Calculations on the Si–vacancy complex (SiGa–VGa) in gallium nitride (GaN) (charge +1, spin 3/2, about C1 symmetry, nucleus: Ga with 4 N at 1.93 to 1.94 Å, 3.89 Å from the atom with the most spin, mean of 2 alike) with HSE06 hybrid DFT (remark: a state with opposed spins is lower; the ground state is unsure; the isotropic part lacks core polarization) yield a gallium-69 contact hyperfine constant of -35.1 MHz and a ⁶⁹Ga anisotropic hyperfine parameter b (A∥ = a + 2b) of -0.36 MHz.